| Formula | Case | Theory | Remark | Infrared intensity (per cell, field normal to the surface) [km/mol] |
|---|---|---|---|---|
| (101) surface of α-cristobalite SiO2 with 4.9 Q³ silanols/nm² | band of the symmetric N-C stretch of CH3 bonded to N (mixed with the rock of CH3 bonded to N; Si-N stretch of N bonded to two C and Si; the higher in wavenumber of 2 such; one mode per cell) at the reacting site after the step O-SiMe3* + SiH(NMe2)3 → O-SiH(NMe2)2* + SiMe3(NMe2) (earlier: SiMe3(NMe2) binds at O-H and loses NMe2 as HNMe2), A_cell = 1.6 nm² | DFT (PBEsol) | not checked against measurements; the product may have lower forms | 33 |